The etch step (*O)SiF3 + CF4(g) → *OCF3 + SiF4(g) (CF4 breaking the last Si-O back bond; once the site has reacted with 2 HF) on F-terminated α-cristobalite SiO2(101) (4.9 F nm⁻²) (computational cell spanning 1.63 nm² in the surface plane) was studied in r2SCAN+rVV10 (remark: charges from the smooth valence density), where its Bader charge of the reacting Si atom at the transition state equals 3.30 e, its Bader charge of the reacting O atom at the transition state equals -1.57 e, its Bader charge of the reacting C atom at the transition state equals 2.65 e and its Bader charge of the reacting F atom at the transition state equals -0.84 e.

Within r2SCAN+rVV10, the reaction Si-H* + HfCl4 → Si-Cl* + HfHCl3 on β-Si3N4(0001) slab with coverages of 6.0 nm⁻² for Si-H and 6.0 nm⁻² for NH (cell footprint 1.50 nm²) is found to have a Bader charge of the reacting Si atom at the transition state of 3.08 e, a Bader charge of the reacting H atom at the transition state of -0.67 e, a Bader charge of the reacting Hf atom at the transition state of 2.40 e and a Bader charge of the reacting Cl atom at the transition state of -0.69 e.